- Y2Cu4AlGe3 [C222], point defect Sn_Ge (5-fold site), 1 out of 9: r²SCAN unit-cell parameter a 5.716 Å, lattice constant b 5.721 Å, c-axis lattice parameter 10.35 Å, average of the 5 shortest interatomic distances from the doping site 2.559 Å, per-atom volume change ΔV/V_0 1.785 %
- Se(111) surface [Pm-3m], 6.4 Å thick layer: vdW-DF3-opt1 average DOS within approximately ±0.2 eV of the Fermi level 0.793 states/eV per atom
- SrAu2Al2(100) surface [I4/mmm], 4.3 Å thick layer: r2SCAN+SOC surface energy 1.13 J/m^2
- Ga4NP2As [Pmm2], neutral point defect Vac_Ga (next to 4 P), 32-site supercell: r²SCAN calculated E_gap (HOMO-LUMO) 0.000 eV